1. calcite-type BO3Ti: DFT (PBE) maximum local spin moment 0.912 Bohr magnetons
2. NbO10SbTaV (space group No. 6): PET-MAD-S 1.6 (machine-learned potential) cell volume per atom 15.3 Å3/atom
3. orthorhombic SnTi3, (001)-oriented surface, 9.4 Å thick film: DFT (PBEsol) theoretical E_gap 0.00 eV
4. ordered W0.5Mo0.5STe (space group No. 31), neutral Te on the W site (TeW), 24-site supercell: PBE+D3(BJ) theoretical HOMO-LUMO gap 0.000 eV
5. ordered In0.4Ga0.6P0.2As0.8 (space group No. 8), Ga-site Fe (FeGa) (site 2 of 3), sublattice concentration 1/9: r2SCAN meta-GGA lattice parameter a 7.102 angstrom, unit-cell edge length b 4.102 angstrom, cell length c 16.92 angstrom, avg. dopant–NN distance (4 neighbors) 2.444 angstrom, change in average atomic volume -0.285 %
6. MoTaW (space group No. 42), (010)-oriented surface, 11.5 Å thick film: DFT (PBE) N(E) within ~0.2 eV of E_F 0.721 states/eV per atom
7. Si2Ti (space group No. 71), (010)-oriented surface, 8.5 Å thick film: DFT (PBE) E_surf 1.75 J/m^2
8. Si4TaTi (space group No. 22), neutral missing Ti atom (VTi), 48-atom cell, chemical potentials of the pure elements: DFT (PBEsol) formation energy E_f 4.00 eV
9. Ca3AsCl3 (space group Pm-3m), neutral Cl vacancy, 28-atom cell, from the pure elements: r2SCAN meta-GGA formation energy E_f 4.90 eV
10. ordered GaTe0.5Se0.5 (space group No. 156), sheet, 4-layer: PBE+D3(BJ) (remark: doubtful) valence band maximum below the vacuum level 4.24 eV
11. zincblende GaN, (110)-oriented surface, 11.3 Å thick film: HSE06@PBE theoretical E_gap 2.80 eV [measured: bulk GaN (zincblende, F-43m): band gap 3.3 eV (low temperature)]
12. trigonal Te (space group No. 152), (0001)-oriented surface, 6.0 Å thick film: PBEsol+SOC EA 5.45 eV [measured: Te (hexagonal, P3121): electron affinity 4.44 eV]